Simulation summary

Task: estimate the r²SCAN result for ReLa₂O₅ (I4/m, no. 87).
Answer: cell volume per atom 15.1 Å³/atom

Q: What does r²SCAN give for TaSi (Pnma)?
A: The theoretical band-gap energy is 0.00 eV.